Calculated properties

AlBAsSb [#160], neutral antisite boron on the aluminum sublattice, 28-atom supercell, elemental reference states | DFT-PBE | formation energy 1.33 eV